DFT results

DFT (PBEsol) predicts that a neutral Ag-on-Mg antisite (site 2 of 2) in Mg3AgIn12 (space group P4/mmm) (calculated in a cell of 32 atoms) has a density of states within about 0.4 eV of the Fermi energy of 0.421 states/eV per atom.
rev-vdW-DF2 gives a neutral F-site vacancy (site 2 of 3) in PdF5 (space group C2/c) (calculated in a cell of 36 atoms) a density of states within about 0.4 eV of the Fermi energy of 0.900 states/eV per atom.
HISS gives Ca2IrAuIn4 (space group Pm) a density of states within about 0.4 eV of the Fermi energy of 0.348 states/eV per atom.
rev-vdW-DF2 predicts that Ba8Sr6Ir (space group R-3) has a density of states within about 0.4 eV of the Fermi energy of 1.324 states/eV per atom.
DFT (PBEsol) predicts that a B substitutional on N in Ta2CN (space group Cmc21) (1 out of 8) has a density of states within about 0.4 eV of the Fermi energy of 0.577 states/eV per atom.
DFT (PBEsol) predicts that rutile-type RuO2 has a density of states within about 0.4 eV of the Fermi energy of 0.685 states/eV per atom.
SOGGA gives YNi4Al (space group Cmmm) a density of states within about 0.4 eV of the Fermi energy of 0.686 states/eV per atom.
r2SCAN+rVV10+SOC predicts that Hf substituting for Zr in Zr2V3Mn (space group R-3m) (1 in 8) has a density of states within about 0.4 eV of the Fermi energy of 1.019 states/eV per atom.